polar orthorhombic hafnia in Pca2_1, pair made of fluorine incorporated on the oxygen sublattice and fluorine incorporated on the oxygen sublattice, charge +1, spin 1/2, on the O site with 3 Hf at a mean 2.10 Å and the O site with 3 Hf at a mean 2.10 Å, about C1 symmetry, nucleus: O with 4 Hf at 2.12 to 2.22 Å, 2.12 Å from the atom with the most spin by r2SCAN on HSE06 geometries (remark: this charge is never the stable one; the electron may be partly the host's own; in a test radical the isotropic part was over 25% off the all-electron value) → isotropic hyperfine parameter a for ¹⁷O -16.1 MHz, ¹⁷O anisotropic hfi parameter (A∥ − a)/2 -7.86 MHz